Calculated properties

At the DD-r2SCANH with spin-orbit coupling level, B2LuO6Y [P-1, no. 2] shows a calculated band-gap energy of 8.81 eV. At the DFT-r2SCAN level, I2O5Sc2Sr3 [Cmcm, no. 63] shows a formation energy per atom of -3.13 eV per atom.